Within RPBE, monoclinic O2Si (space group Cc, #9) (remark: doubtful) is found to have a directional harmonic mean hole mass ⟨1/mh*⟩⁻¹ of 2.457 m_0.
NaLaHfSnO6 (space group I-4) (+0.8% uniaxial strain along [110]) was studied in PET-OMAD-S (machine-learned potential), where its E_strained − E_unstrained equals 0.599 meV per atom and its longitudinal stress in uniaxial tension (+) or compression (−) equals 1.670 GPa.